Relaxed structures from a DFT study of one V atom on free-standing monolayer 1H-MoSe2 with two neighbouring empty Se columns

They can include metastable forms and reference structures, such as a clean host or a free molecule. Learned potentials proposed many of the starting structures, and made any amorphous part.

A slab (Mo27Se50V, net moment 3 μB), relaxed in r2SCAN+rVV10:
78
Lattice="14.8664 8.5831 0 -14.8664 8.5831 0 0 0 17" pbc="T T F"
Se 2.077 1.214 6.776
Se -2.455 4.207 6.834
Se 0.739 4.179 6.802
Se 4.067 4.205 6.828
Se -5.775 4.301 6.836
Se 7.452 4.305 6.827
Se -10.866 7.135 6.824
Se -0.836 7.143 6.821
Se 2.466 7.114 6.821
Se 5.802 7.133 6.835
Se -7.478 7.168 6.832
Se -4.136 7.154 6.826
Se 12.71 7.444 6.848
Se -9.195 9.994 6.837
Se -5.79 10.047 6.825
Se 0.84 10.026 6.836
Se 4.142 10 6.84
Se 7.48 10.016 6.838
Se -2.455 10.062 6.815
Se 2.48 12.888 6.825
Se 5.785 12.866 6.841
Se -4.023 12.983 6.843
Se -0.721 13.03 6.791
Se 9.2 7.215 6.855
Se 10.874 10.062 6.857
V 0.405 15.763 7.061
Mo -2.297 2.337 8.515
Mo 0.489 2.291 8.468
Mo 3.94 2.283 8.46
Mo -4.121 5.237 8.489
Mo -0.847 5.208 8.473
Mo 2.424 5.179 8.461
Mo 5.76 5.205 8.47
Mo -7.435 5.254 8.489
Mo 9.142 5.29 8.477
Mo -12.605 7.901 8.461
Mo -9.17 8.095 8.484
Mo -5.797 8.125 8.474
Mo -2.478 8.132 8.469
Mo 0.82 8.096 8.473
Mo 4.13 8.077 8.481
Mo 7.481 8.107 8.487
Mo 10.89 8.189 8.525
Mo -7.479 10.971 8.467
Mo -4.101 11.026 8.464
Mo -0.797 11.035 8.472
Mo 2.493 10.967 8.504
Mo 5.806 10.951 8.493
Mo 9.133 10.985 8.499
Mo 4.111 13.817 8.494
Mo 0.932 13.889 8.501
Mo -2.313 13.988 8.477
Mo 14.063 8.599 8.653
Se 2.087 1.244 10.108
Se 0.749 4.171 10.12
Se 4.059 4.201 10.099
Se -5.776 4.311 10.148
Se 7.445 4.298 10.115
Se -0.838 7.146 10.121
Se 2.459 7.1 10.122
Se 5.794 7.118 10.124
Se -7.473 7.179 10.13
Se -4.133 7.171 10.127
Se 9.172 7.192 10.135
Se -9.206 10.011 10.104
Se 0.82 10.019 10.129
Se 4.145 9.984 10.144
Se -5.788 10.053 10.111
Se -2.461 10.062 10.117
Se 5.788 12.872 10.142
Se -4.024 12.964 10.098
Se -0.736 12.98 10.146
Se -2.441 4.235 10.156
Se -10.86 7.123 10.157
Se 12.625 7.331 10.224
Se 7.473 10.008 10.15
Se 10.867 10.072 10.164
Se 2.524 12.889 10.21

A slab (Mo27Se50V, net moment 3 μB), relaxed in r2SCAN+rVV10:
78
Lattice="14.8664 8.5831 0 -14.8664 8.5831 0 0 0 17" pbc="T T F"
Se 0.732 4.201 6.844
Se -2.448 4.328 6.79
Se -2.469 10.054 6.85
Se 2.441 12.938 6.844
Se -0.717 12.961 6.836
Se -2.211 15.854 6.775
Se 4.06 4.191 6.896
Se -5.786 4.287 6.87
Se 7.438 4.302 6.884
Se -10.886 7.15 6.88
Se 2.474 7.107 6.87
Se 5.806 7.13 6.889
Se -7.495 7.167 6.877
Se -4.154 7.184 6.855
Se -0.831 7.163 6.858
Se 9.209 7.202 6.902
Se -12.752 9.772 6.892
Se -9.205 10.001 6.901
Se -5.811 10.045 6.875
Se 0.839 10.012 6.852
Se 4.137 10.005 6.872
Se 7.477 10.008 6.883
Se 10.866 10.042 6.852
Se -4.059 12.933 6.865
Se 5.763 12.871 6.878
Mo -0.395 16.466 8.347
Mo 0.533 2.301 8.541
Mo 3.942 2.274 8.54
Mo -2.379 2.449 8.498
Mo -7.451 5.248 8.526
Mo -0.851 5.237 8.506
Mo 2.419 5.181 8.516
Mo 5.755 5.207 8.533
Mo -4.129 5.261 8.496
Mo -12.644 7.865 8.533
Mo -9.176 8.096 8.538
Mo -5.813 8.125 8.519
Mo -2.486 8.139 8.506
Mo 0.827 8.103 8.512
Mo 4.131 8.087 8.526
Mo 7.492 8.105 8.536
Mo 10.95 8.173 8.522
Mo -7.485 10.972 8.53
Mo -4.111 11.011 8.512
Mo -0.793 11.003 8.501
Mo 2.468 10.982 8.511
Mo 5.797 10.958 8.531
Mo 9.151 10.962 8.527
Mo 4.08 13.832 8.526
Mo -5.721 13.858 8.523
Mo -2.336 13.924 8.474
Mo 0.869 14.012 8.485
V -1.021 1.056 9.939
Se -4.025 12.946 10.144
Se -0.722 12.973 10.143
Se 0.74 4.191 10.177
Se 4.052 4.209 10.163
Se -5.77 4.301 10.163
Se -2.472 4.289 10.174
Se 7.448 4.304 10.173
Se -10.884 7.137 10.198
Se 2.462 7.11 10.168
Se 5.8 7.132 10.175
Se -7.479 7.165 10.178
Se -4.142 7.173 10.16
Se -0.838 7.163 10.159
Se 9.226 7.194 10.157
Se -12.78 9.779 10.225
Se -9.197 10.006 10.172
Se -5.794 10.045 10.165
Se 0.83 10.018 10.164
Se 4.122 10.011 10.174
Se 7.48 10.012 10.185
Se 10.917 10.03 10.208
Se -2.459 10.056 10.162
Se 2.409 12.94 10.165
Se 5.761 12.874 10.178
Se -2.071 15.872 10.151

A slab (Mo27Se50V, net moment 3 μB), relaxed in r2SCAN+rVV10:
78
Lattice="14.8664 8.5831 0 -14.8664 8.5831 0 0 0 17" pbc="T T F"
Se 0.798 0.59 6.636
Se 4.159 4.333 6.63
Se -9.082 10.049 6.646
Se -0.765 12.912 6.648
Se 0.813 4.089 6.735
Se -5.742 4.33 6.707
Se 7.487 4.336 6.705
Se -2.405 4.351 6.655
Se 2.515 7.124 6.709
Se -10.847 7.223 6.668
Se -7.467 7.218 6.734
Se -4.108 7.193 6.698
Se -0.777 7.16 6.698
Se 5.859 7.204 6.695
Se 9.235 7.222 6.718
Se -2.425 10.036 6.698
Se 0.883 10.025 6.701
Se 4.167 10.045 6.7
Se -5.744 10.055 6.697
Se 7.521 10.066 6.702
Se 10.966 10.075 6.721
Se -4.043 12.924 6.703
Se 2.492 12.949 6.688
Se 5.786 12.928 6.712
Se -2.202 15.809 6.695
Mo 4.289 2.517 8.338
Mo 2.539 5.182 8.346
Mo 5.814 5.293 8.342
Mo -12.617 7.884 8.291
Mo 4.181 8.126 8.349
Mo 7.531 8.157 8.35
Mo -7.416 10.981 8.348
Mo -5.694 13.875 8.349
Mo 0.802 13.87 8.33
Mo 0.106 2.316 8.383
Mo -2.231 2.576 8.362
Mo -7.419 5.28 8.359
Mo -4.102 5.296 8.358
Mo -0.781 5.256 8.363
Mo -2.435 8.128 8.356
Mo 0.867 8.111 8.354
Mo -9.178 8.208 8.353
Mo -5.758 8.157 8.358
Mo 10.954 8.158 8.356
Mo -4.074 11.005 8.352
Mo -0.766 10.995 8.352
Mo 2.509 11.001 8.355
Mo 5.825 11.003 8.355
Mo 9.189 11.008 8.356
Mo -2.347 13.872 8.356
Mo 4.119 13.907 8.361
Mo -0.37 16.266 8.374
Se 0.831 4.119 9.992
Se -5.742 4.328 10.009
Se 7.482 4.339 9.986
Se 2.52 7.12 9.989
Se -7.468 7.219 9.981
Se -4.106 7.195 10.017
Se -0.775 7.166 10.016
Se 5.859 7.197 9.998
Se 9.228 7.219 9.984
Se -2.425 10.041 10.009
Se 0.875 10.016 10.003
Se 4.173 10.032 10.005
Se -9.09 10.064 10.045
Se -5.747 10.061 10.007
Se 7.52 10.059 10.005
Se 10.961 10.071 9.997
Se -4.048 12.923 9.999
Se -0.751 12.921 10.046
Se 5.795 12.921 10.003
Se -2.23 15.795 10.027
Se 0.801 0.549 10.137
Se 4.161 4.331 10.051
Se -2.408 4.352 10.065
Se -10.888 7.248 10.069
Se 2.494 12.945 10.069
V 1.454 15.302 10.37

A slab (Mo27Se50V, net moment 3 μB), relaxed in r2SCAN+rVV10:
78
Lattice="14.8664 8.5831 0 -14.8664 8.5831 0 0 0 17" pbc="T T F"
Se 0.764 0.572 6.739
Se -2.422 4.332 6.749
Se -9.046 10.005 6.702
Se 0.816 4.098 6.846
Se -5.758 4.322 6.788
Se 7.492 4.34 6.806
Se 4.162 4.357 6.752
Se -0.778 7.145 6.789
Se 2.516 7.098 6.824
Se -7.473 7.193 6.808
Se -4.105 7.184 6.776
Se 5.86 7.187 6.809
Se 9.224 7.221 6.809
Se -10.959 7.288 6.792
Se -5.716 10.042 6.764
Se -2.407 10.038 6.776
Se 0.887 10.007 6.793
Se 4.17 10.027 6.794
Se 7.508 10.062 6.794
Se 10.947 10.066 6.803
Se -4.028 12.923 6.787
Se -0.708 12.936 6.768
Se 5.752 12.932 6.803
Se 2.458 12.955 6.777
Se -2.226 15.795 6.765
Mo 4.375 2.543 8.425
Mo -0.8 5.24 8.449
Mo -7.432 5.272 8.439
Mo -4.115 5.287 8.441
Mo -5.759 8.147 8.43
Mo -2.437 8.128 8.437
Mo -9.173 8.173 8.433
Mo 10.941 8.156 8.443
Mo -7.363 10.975 8.421
Mo -4.058 10.996 8.43
Mo -0.753 10.989 8.44
Mo 2.515 10.995 8.446
Mo 5.815 11 8.446
Mo 9.178 11.006 8.442
Mo -5.682 13.877 8.439
Mo -2.336 13.872 8.439
Mo 0.856 13.946 8.445
Mo 4.061 13.918 8.447
Mo -0.43 16.31 8.449
Mo 0.089 2.303 8.478
Mo -2.261 2.549 8.458
Mo 2.522 5.179 8.495
Mo 5.818 5.283 8.463
Mo -12.774 7.783 8.469
Mo 0.87 8.095 8.451
Mo 4.179 8.116 8.459
Mo 7.529 8.158 8.45
V 2.451 2.32 9.907
Se -5.761 4.326 10.092
Se -2.44 4.34 10.15
Se 2.516 7.135 10.108
Se -7.468 7.2 10.062
Se -4.113 7.192 10.094
Se -0.794 7.164 10.099
Se 5.867 7.2 10.108
Se 9.228 7.215 10.079
Se -10.922 7.273 10.112
Se -9.026 10.035 10.116
Se -5.721 10.045 10.088
Se -2.417 10.041 10.092
Se 0.88 10.015 10.097
Se 4.171 10.04 10.106
Se 7.512 10.068 10.098
Se 10.939 10.062 10.09
Se -7.348 12.9 10.076
Se -4.028 12.913 10.081
Se -0.715 12.934 10.115
Se 5.758 12.934 10.083
Se 2.457 12.955 10.112
Se -2.252 15.788 10.118
Se 0.792 4.189 10.185
Se 4.16 4.326 10.238
Se 0.733 0.483 10.298

A slab (Mo27Se50V, net moment 3 μB), relaxed in r2SCAN+rVV10:
78
Lattice="14.8664 8.5831 0 -14.8664 8.5831 0 0 0 17" pbc="T T F"
Se 0.735 0.482 6.703
Se 0.791 4.191 6.814
Se -2.441 4.341 6.85
Se 4.159 4.325 6.762
Se -5.761 4.325 6.907
Se 2.516 7.135 6.891
Se -7.469 7.2 6.937
Se -4.114 7.192 6.906
Se -0.794 7.164 6.901
Se 5.867 7.199 6.892
Se 9.228 7.214 6.921
Se -10.921 7.27 6.887
Se -9.027 10.035 6.884
Se -5.721 10.045 6.912
Se -2.417 10.041 6.908
Se 0.879 10.015 6.902
Se 4.17 10.04 6.893
Se 7.512 10.067 6.901
Se 10.938 10.062 6.91
Se -7.349 12.899 6.924
Se -4.027 12.913 6.919
Se -0.715 12.934 6.885
Se 5.758 12.933 6.916
Se 2.457 12.954 6.887
Se -2.251 15.789 6.883
V 2.446 2.32 7.095
Mo 0.089 2.305 8.523
Mo -2.262 2.549 8.542
Mo 2.521 5.179 8.505
Mo 5.817 5.282 8.537
Mo -12.773 7.78 8.531
Mo 0.87 8.095 8.549
Mo 4.179 8.116 8.541
Mo 7.529 8.157 8.549
Mo 4.374 2.542 8.574
Mo -0.801 5.24 8.551
Mo -7.433 5.272 8.56
Mo -4.116 5.287 8.559
Mo -5.759 8.147 8.57
Mo -2.437 8.128 8.563
Mo -9.173 8.172 8.566
Mo 10.941 8.156 8.557
Mo -7.364 10.974 8.58
Mo -4.059 10.996 8.571
Mo -0.754 10.989 8.56
Mo 2.515 10.994 8.553
Mo 5.815 10.999 8.553
Mo 9.178 11.005 8.558
Mo -5.682 13.876 8.561
Mo -2.335 13.873 8.561
Mo 0.858 13.946 8.555
Mo 4.062 13.916 8.553
Mo -0.429 16.311 8.551
Se 0.815 4.099 10.155
Se -5.758 4.322 10.212
Se 7.492 4.34 10.194
Se 4.16 4.356 10.247
Se -0.779 7.145 10.211
Se 2.516 7.098 10.176
Se -7.473 7.192 10.192
Se -4.106 7.184 10.224
Se 5.859 7.187 10.19
Se 9.223 7.22 10.192
Se -10.958 7.287 10.208
Se -5.716 10.042 10.236
Se -2.407 10.038 10.224
Se 0.887 10.006 10.207
Se 4.17 10.027 10.206
Se 7.508 10.061 10.206
Se 10.945 10.067 10.197
Se -4.028 12.924 10.213
Se -0.708 12.936 10.232
Se 5.752 12.931 10.197
Se 2.458 12.954 10.223
Se -2.226 15.796 10.236
Se 0.767 0.572 10.261
Se -2.423 4.332 10.251
Se -9.048 10.004 10.297
